Calculated properties

glassy SiO_x at x = 1.75 (Si40O70 structural model), reaction Si-Si + NH3 → Si-NH2 + H-Si of one molecule with one Si-Si bond, typical-bond average, N = 3 by r2SCAN on r2SCAN+rVV10 geometries (remark: barely checked against measurements; the glass is a bond-switching model; probably about 0.2 eV too low, to judge by coupled cluster on molecules; many such bonds gave no path; at some sites the search may have missed a lower form; at some sites it includes the molecule's move from another atom, where it may react more easily) => activation barrier (from the molecule's lowest state beside the bond) 2.93 eV
amorphous In-Ga-Zn oxide (In:Ga:Zn = 10:1:1), In atom (bonded to 6 O; 2.65 Å from the defect) at two interstitial H from a split H2 (charge 0; as one H on metal and a hydroxyl; the metals nearest to either H are In at 1.9 Å, In at 2.0 Å, In at 2.5 Å, In at 2.6 Å and In at 2.7 Å) by r2SCAN (remark: such values missed their lab check, which had only other elements; a learned potential made the glass) => quadrupole coupling C_Q of ¹¹⁵In -210 MHz, field-gradient asymmetry η 0.66
cubic ZnS (F-43m) with Br on 6.25% of the S sites (1.6×10²¹ cm⁻³), periodic array of neutral dopants, at the undoped r2SCAN lattice by r2SCAN (remark: the same calculation in HSE06 missed its lab check) => change from spin-orbit coupling in the optical effective mass (undoped host with as many electrons in rigid bands) 0.0 %
bare β-Ga2O3(010), O atom (bonded to Mo) of intact adsorbed MoO2Cl2, coverage 0.73 per nm² by r2SCAN ΔSCF on r2SCAN+rVV10 geometries (remark: its lab check passed, but had no case like this; the surface is metastable, as it has a lower form; at best metastable, as a reacted form is lower; less sure, as electrons probably drifted into a level that the hole pulls down) => core-level O 1s binding energy (from the vacuum level of the adsorbate-free surface, calibrated to one measured line) 536.91 eV, core-level O 1s binding-energy shift (relative to the substrate's own line) 0.57 eV, final-state (screening) part of the O 1s shift (relative to the substrate's own line) -0.68 eV
hydroxylated α-phase Al2O3(0001) at 15.3 bridging OH per nm², reaction O-H* + TiI4 → O-TiI3* + HI (first ligand exchange), computational cell spanning 1.37 nm^2 by HSE06-D3(BJ)//r2SCAN+rVV10 (remark: not checked against measurements) => adsorption energy before reaction (negative if bound) -2.30 eV, reaction energy (from the separated reactants to the separated products) -1.31 eV, reaction energy (from the separated reactants to the separated products, at the best site found) -1.98 eV, reaction energy (from the separated reactants to the adsorbed products, before desorption) -1.91 eV, desorption energy of the gaseous product 0.60 eV
2H-MoS2 (space group P63/mmc) with Ru replacing 4.17% of the Mo atoms (7.7×10²⁰ cm⁻³), bulk layered host, neutral dopants in periodic supercell geometry, lattice held at undoped r2SCAN+rVV10 values, site sym. mm2, w/o SOC by LAK on r2SCAN+rVV10 geometries (remark: not checked against measurements; another form is close in energy, and other methods may prefer it; the valence band edge is ill-defined) => mean energy of the Ru d level in the conduction band (above the valence band edge) 1.21 eV, bottom of the Ru d level in the conduction band (above the valence band edge) 0.91 eV, top of the Ru d level in the conduction band (above the valence band edge) 1.39 eV, filling of the Ru d level in the conduction band 0.0 %, share on Ru of the Ru d level in the conduction band 33 %
interstitial O near the interface of orthorhombic HfO2(100) on amorphous SiO2, 0.1 Å into the orthorhombic HfO2 from interface 1, bonded to 4 Hf at charge +1, bonded to 3 Hf at charge -2 by HISS (remark: one site in one model; shallow levels aren't counted; the defect moves or rebonds away from this site; its depth differs with its charge) => stable charge with the Fermi level at the VBM of orthorhombic HfO2 1 e, stable charge with the Fermi level at the CBM of orthorhombic HfO2 -2 e
monoclinic ZrO2 (space group P21/c), C on O's site next to Ta on Zr's site, charge 0, spin 1/2, on the O site with 4 Zr at a mean 2.21 Å, about C1 symmetry, nucleus: Zr with 6 O at 2.04 to 2.29 Å and 1 C at 2.35 Å, 2.35 Å from the atom with the most spin by HSE06 (remark: not checked against measurements; this charge is never the stable one) => quadrupole coupling eQVzz/h of ⁹¹Zr -20.4 MHz, field-gradient asymmetry η 0.33